crystal & symmetry & theory & result \\
\hline
Au2SiSe3 & Cc & DFT-PBEsol & shear modulus 17 GPa; Young's modulus 42 GPa \\
Hf2(CN2)N2 & P-3m1 & DFT-HSE06 & formation energy -1.2 eV/atom \\